Computed values

HSE12s gives a substitutional indium impurity at the gallium site in Nb6PdGa (space group Pm-3) (on 1 of 4 sublattice sites) a density of states within about 0.4 eV of the Fermi level of 0.998 states/eV per atom.
PBEsol gives MnCoP6 (space group C2/m) a density of states within about 0.4 eV of the Fermi level of 0.417 states/eV per atom, a spin polarisation near the Fermi level of -72.50 % and a largest spin moment on one atom of 1.674 μB.
HSE12s gives AlB2-type VB2 (space group P6/mmm) a density of states within about 0.4 eV of the Fermi level of 0.285 states/eV per atom.
LDA predicts that Hf3S3Se2Te (space group P3m1) (remark: doubtful) has a density of states within about 0.4 eV of the Fermi level of 0.189 states/eV per atom.